Computed values

Task: estimate the GFN1-xTB (tight binding) result for SnSi₈C (R3m, No. 160) (uniaxial [112̄0] strain of -2.4%, laterally clamped).
Answer: electronic DOS in a window of about ±0.2 eV centered on the Fermi energy 0.156 states/eV per atom

Q: What does LDA give for Sc₅As₄Se (Immm, No. 71)?
A: The electronic DOS in a window of about ±0.2 eV centered on the Fermi energy is 0.211 states/eV per atom.

Task: estimate the PBEsol result for BiMnF₆ (R3̄, No. 148) (remark: doubtful: it relaxed to a cell whose proportions differ from the given one's by over 8%).
Answer: electronic DOS in a window of about ±0.2 eV centered on the Fermi energy 0.316 states/eV per atom, near-EF spin polarization 100 % and maximum spin magnetic moment on a single atom 3.673 μ_B

Q: What does r2SCAN give for PdNiGe₂ (P2₁/m, No. 11) (uniaxial strain ε = -2.4% along [001])?
A: The electronic DOS in a window of about ±0.2 eV centered on the Fermi energy is 0.305 states/eV per atom, the E_strained − E_unstrained is 3.348 meV/atom and the σ (uniaxial, tension positive) is -2.942 GPa.

Task: estimate the TPSS result for AlB₂ (P6/mmm, No. 191).
Answer: electronic DOS in a window of about ±0.2 eV centered on the Fermi energy 0.123 states/eV per atom

Q: What does r2SCAN+rVV10 give for Cr₂B₃ (Cmcm, No. 63)?
A: The electronic DOS in a window of about ±0.2 eV centered on the Fermi energy is 0.571 states/eV per atom.

Task: estimate the MS-PBEl result for Zr₆IrSb₂ (P6̄2m, No. 189) (ε_biax = +2.4% in the (0001) plane).
Answer: electronic DOS in a window of about ±0.2 eV centered on the Fermi energy 0.666 states/eV per atom

Q: What does LAK give for Ni₂GeSi (P2₁/m, No. 11) (ε_biax = -2% in the (001) plane)?
A: The electronic DOS in a window of about ±0.2 eV centered on the Fermi energy is 0.297 states/eV per atom.

Task: estimate the rev-vdW-DF2 result for Nb₃MoN₄ (P6̄m2, No. 187) (ε_biax = +1% in the (0001) plane).
Answer: electronic DOS in a window of about ±0.2 eV centered on the Fermi energy 0.304 states/eV per atom, E_strained − E_unstrained 4.333 meV/atom and mean biaxial stress (tension positive) 6.695 GPa

Q: What does r2SCAN give for BaAuSn (P6̄m2, No. 187)?
A: The electronic DOS in a window of about ±0.2 eV centered on the Fermi energy is 0.451 states/eV per atom and the mean Fermi speed is 5.337 10⁵ m/s.

Q: What does LDA give for 1T-TaTe₂ (P3̄m1, No. 164)?
A: The electronic DOS in a window of about ±0.2 eV centered on the Fermi energy is 0.582 states/eV per atom and the mean Fermi speed is 5.393 10⁵ m/s.

Task: estimate the HSE06 result for NbAuAl (P63/mmc).
Answer: electronic DOS in a window of about ±0.2 eV centered on the Fermi energy 0.421 states/eV per atom, G_Hill 81.04 GPa, Hill-averaged Young's modulus 210.2 GPa, C11 295.7 GPa, C12 139.2 GPa and C13 106.0 GPa

Q: What does mBEEF give for CoNi₃Se₄ (P4̄3m, No. 215) (ε_biax = -1.5% in the (110) plane)?
A: The electronic DOS in a window of about ±0.2 eV centered on the Fermi energy is 0.629 states/eV per atom, the near-EF spin polarization is 42.55 % and the maximum spin magnetic moment on a single atom is 1.473 μ_B.

Q: What does PBEsol give for Ti₂TaIr (P4/mmm, No. 123)?
A: The electronic DOS in a window of about ±0.2 eV centered on the Fermi energy is 0.899 states/eV per atom, the mean Fermi speed is 3.665 10⁵ m/s and the energy relative to the Ama2 phase is 74.48 meV/atom.

Q: What does r2SCAN give for TaCrSi3C5 (P3m1)?
A: The electronic DOS in a window of about ±0.2 eV centered on the Fermi energy is 0.235 states/eV per atom, the near-EF spin polarization is -29.63 % and the maximum spin magnetic moment on a single atom is 2.280 μ_B.

Task: estimate the TM result for NbRu5Al4 (P4/mmm).
Answer: electronic DOS in a window of about ±0.2 eV centered on the Fermi energy 0.606 states/eV per atom

Task: estimate the r2SCAN result for Ga₅N₂PSb₂ (R3m, No. 160).
Answer: electronic DOS in a window of about ±0.2 eV centered on the Fermi energy 0.131 states/eV per atom

Task: estimate the r2SCAN result for Ta₄InGa (C2/m, No. 12) (ε_biax = +2% in the (001) plane).
Answer: electronic DOS in a window of about ±0.2 eV centered on the Fermi energy 0.795 states/eV per atom, E_strained − E_unstrained 6.692 meV/atom and mean biaxial stress (tension positive) 2.895 GPa

Task: estimate the OFR2 result for RuIrO₄ (Cmmm, No. 65) (uniaxial [010] strain of +3%, laterally clamped).
Answer: electronic DOS in a window of about ±0.2 eV centered on the Fermi energy 0.485 states/eV per atom, E_strained − E_unstrained 13.78 meV/atom and σ (uniaxial, tension positive) 13.77 GPa

Q: What does PBEsol give for Zr₃AlC (Pm3̄m, No. 221)?
A: The electronic DOS in a window of about ±0.2 eV centered on the Fermi energy is 0.439 states/eV per atom, the G_Hill is 87.67 GPa, the Hill-averaged Young's modulus is 219.1 GPa, the C11 is 300.6 GPa, the C12 is 68.28 GPa and the C44 is 72.54 GPa.

Q: What does N12 give for Zr₃NbAl₂C₂ (P3m1, No. 156) (fixed Zr₃NbIn₂C₂ cell)?
A: The electronic DOS in a window of about ±0.2 eV centered on the Fermi energy is 0.379 states/eV per atom.

Q: What does MS-B86bl give for La₂NiCuSi₄ (Amm2, No. 38)?
A: The electronic DOS in a window of about ±0.2 eV centered on the Fermi energy is 0.276 states/eV per atom.

Q: What does PBEsol give for Ti₃ZnIn₂ (P4/mmm, No. 123)?
A: The electronic DOS in a window of about ±0.2 eV centered on the Fermi energy is 0.955 states/eV per atom, the G_Hill is 57.31 GPa, the Hill-averaged Young's modulus is 147.1 GPa, the C11 is 172.2 GPa, the C12 is 75.76 GPa and the C13 is 92.69 GPa.

Task: estimate the r2SCAN+rVV10 result for ZrIr3Ge2Si2 (Pm).
Answer: electronic DOS in a window of about ±0.2 eV centered on the Fermi energy 0.419 states/eV per atom